Calculated properties

## orthorhombic Ti4Pb3SrO12 (Amm2)
LDA results
remark: doubtful: it includes the strain energy of another functional's geometry
ΔHf: -2.9 eV/atom

## trigonal PbBPO5 (P3_121), +2.4% isotropic strain within the (10-10) plane
HSE06 results
optical absorption threshold at 10 per micron: 6.313 eV
reflectivity R(λ = 589 nm): 8.242 %
589 nm refractive index: 1.805
k (589 nm): 0.000
193 nm refractive index: 2.367
k (193 nm): 0.194

## orthorhombic CaB2Se4 (Cccm)
LDA results
remark: doubtful: it includes the strain energy of another functional's geometry
ΔHf: -0.6 eV/atom

## trigonal Al3P2As (P3m1), under 1 GPa
B3PW91 results
calculated VBM–CBM gap: 2.5 eV